Computed values

Crystal; Case; Functional; Remark; Log10 of the rate constant of crossing the barrier in s⁻¹ (from the adsorbed state, 800 °C); Log10 of the rate constant of crossing the barrier in s⁻¹ (from the adsorbed state, 1000 °C)
H-terminated Si(110) except at the reaction site; reaction AsH3(g) → AsH2* + H* (dissociative adsorption) at two bonded surface atoms (bare Ge and bare Ge), cell cross-section 1.25 nm² parallel to the surface; transition-state theory on HSE06-D3(BJ)//r2SCAN+rVV10; r2SCAN+rVV10 missed its lab check on barriers; 9.7; 10.1